Simulation summary

## rhombohedral TlHoSe2 (thallium holmium selenide) (R-3m, no. 166)
HSE06 results
undoped conductivity over relaxation time (900 K): 0.00030 ×10¹⁸ per Ω m s

## Sr4Bi2S (Cmce)
r2SCAN with spin–orbit coupling results
remark: The undoped crystal's own electrons and holes change the coefficient by 10 μV/K or more up to 10¹⁸ per cm³ at 900 K, and the second set's often at heavier doping and lower temperature too. Those values hang on the gap, and on giving electrons and holes the same relaxation time. r2SCAN usually makes a gap too narrow. HSE06 gives these bands a gap of 0.62 eV
undoped conductivity over relaxation time (300 K): 2.6e-06 ×10¹⁸ per Ω m s

## trigonal W3MoSe6S2 (P3m1, no. 156)
r2SCAN with spin–orbit coupling results
remark: The undoped crystal's own electrons and holes change the coefficient by 10 μV/K or more up to 10¹⁸ per cm³ at 600 K and up to 10¹⁹ at 900 K, and the second set's often at heavier doping and lower temperature too. Those values, of which some even have their sign reversed, hang on the gap, and on giving electrons and holes the same relaxation time. r2SCAN usually makes a gap too narrow. HSE06 gives these bands a gap of 0.78 eV
undoped conductivity over relaxation time (c, 300 K): 1.3e-06 ×10¹⁸ per Ω m s
undoped conductivity over relaxation time (c, 600 K): 0.00067 ×10¹⁸ per Ω m s
undoped conductivity over relaxation time (c, 900 K): 0.0096 ×10¹⁸ per Ω m s

## monoclinic KHC3O2 (P21/c, no. 14)
r2SCAN with spin–orbit coupling results
remark: The holes are so heavy that they may hop rather than move in bands, which the calculation assumes
undoped conductivity over relaxation time (900 K): 1.8e-05 ×10¹⁸ per Ω m s

## trigonal Ba3TeS2 (P-3m1, no. 164)
HSE06 with spin–orbit coupling results
undoped conductivity over relaxation time (900 K): 2.5e-05 ×10¹⁸ per Ω m s

## monoclinic AgV3O8 (silver vanadium oxide) (P21/m, no. 11)
HSE06 with spin–orbit coupling results
undoped conductivity over relaxation time (900 K): 4.9e-05 ×10¹⁸ per Ω m s

## trigonal Sr3TeS2 (P-3m1, no. 164)
HSE06 with spin–orbit coupling results
undoped conductivity over relaxation time (a, 900 K): 2.3e-05 ×10¹⁸ per Ω m s
undoped conductivity over relaxation time (c, 900 K): 1.4e-05 ×10¹⁸ per Ω m s

## Sn3As2Te2S4 (R-3m)
HSE06 with spin–orbit coupling results
undoped conductivity over relaxation time (c, 300 K): 0.043 ×10¹⁸ per Ω m s
undoped conductivity over relaxation time (c, 600 K): 0.47 ×10¹⁸ per Ω m s
undoped conductivity over relaxation time (c, 900 K): 1.4 ×10¹⁸ per Ω m s

## Sr2CuZn2P3 (P63/mmc)
r2SCAN with spin–orbit coupling results
remark: The undoped crystal's own electrons and holes change the coefficient by 10 μV/K or more up to 10¹⁹ per cm³ at 600 K and up to 10²⁰ at 900 K, and the second set's often at heavier doping and lower temperature too. Those values hang on the gap, and on giving electrons and holes the same relaxation time. r2SCAN usually makes a gap too narrow. HSE06 gives these bands a gap of 0.81 eV
undoped conductivity over relaxation time (c, 300 K): 0.0020 ×10¹⁸ per Ω m s
undoped conductivity over relaxation time (c, 600 K): 0.14 ×10¹⁸ per Ω m s

## Ba2ZnBiP (P21/m)
HSE06 with spin–orbit coupling results
undoped conductivity over relaxation time (300 K): 1.1e-05 ×10¹⁸ per Ω m s

## tetragonal Ba2Sr2Bi2S (barium strontium bismuth sulfide) (I4/mmm, no. 139)
HSE06 with spin–orbit coupling results
undoped conductivity over relaxation time (a, 300 K): 1.6e-05 ×10¹⁸ per Ω m s
undoped conductivity over relaxation time (a, 600 K): 0.015 ×10¹⁸ per Ω m s
undoped conductivity over relaxation time (a, 900 K): 0.19 ×10¹⁸ per Ω m s
undoped conductivity over relaxation time (c, 600 K): 0.0049 ×10¹⁸ per Ω m s
undoped conductivity over relaxation time (c, 900 K): 0.055 ×10¹⁸ per Ω m s

## anorpiment (As2S3) (P-1)
r2SCAN with spin–orbit coupling results
undoped conductivity over relaxation time (900 K): 2.4e-05 ×10¹⁸ per Ω m s

## orthorhombic NaCuZrS3 (sodium copper zirconium sulfide) (Cmcm, no. 63)
HSE06 with spin–orbit coupling results
undoped conductivity over relaxation time (a, 600 K): 3.1e-05 ×10¹⁸ per Ω m s
undoped conductivity over relaxation time (b, 600 K): 1e-06 ×10¹⁸ per Ω m s
undoped conductivity over relaxation time (c, 600 K): 6.1e-06 ×10¹⁸ per Ω m s

## monoclinic BaSrTiSe4 (barium strontium titanium selenide) (P21/m, no. 11)
r2SCAN with spin–orbit coupling results
undoped conductivity over relaxation time (900 K): 3.9e-05 ×10¹⁸ per Ω m s

## SrNb2O4 (Pbcm)
HSE06 with spin–orbit coupling results
undoped conductivity over relaxation time (900 K): 6.4e-05 ×10¹⁸ per Ω m s

## Ba6Hf5S16 (I4/mmm)
HSE06 with spin–orbit coupling results
undoped conductivity over relaxation time (600 K): 2.7e-05 ×10¹⁸ per Ω m s